First-principles data

Task: estimate the r2SCAN meta-GGA result for PdCu4 (space group P42/m).
Answer: net spin moment 0.00 μ_B/atom

Q: What does DFT (PBE) give for NdAsTe (space group I4/mmm, tetragonal) (remark: 4f moments left out)?
A: The net spin moment is 0.00 μ_B/atom.

Task: estimate the r2SCAN meta-GGA result for GdRh5In4 (space group P4/m, tetragonal).
Answer: net spin moment 0.71 μ_B/atom

Task: estimate the r2SCAN meta-GGA result for barium diselenide (space group C2/c, monoclinic).
Answer: net spin moment 0.00 μ_B/atom